Simulation summary

an As vacancy with added N near the interface of Al2O3 on Ga-terminated GaAs(001), 1.7 Å into the GaAs from interface 1, the upper cation-terminated (001) face of GaAs against Al2O3 by DFT-r2SCAN (remark: one site in one model; shallow levels aren't counted) => stable charge state for EF from EV to EC in GaAs 0.00 e